Computed values

| Formula | Case | Method | Remark | log10 of the equilibrium fractional coverage of the molecular (non-dissociated) precursor state at 250 °C, ignoring its reactions |
|---|---|---|---|---|
| amorphous Al₂O₃ slab terminated by 7.2 F per nm² | bis(ethylcyclopentadienyl)ruthenium adsorbed, A = 1.11 nm², P = 10 Pa | transition-state theory on r²SCAN+rVV10 | not checked against measurements; one patch of a glass that a learned potential made; the slab has a lower form | -2.4 |
| bare Cu(111) | (cyclopentadienyl)trimethoxohafnium adsorbed on a full inhibitor layer of butanethiol (bound by BuSH → C4H9S* + ½ H2; 6.1 per nm²), less one molecule per cell,, 1.48 nm² cell, gas at 10 Pa | transition-state theory on rev-vdW-DF2//r²SCAN+rVV10 | not checked against measurements; with estimated vibrations | -8.9 |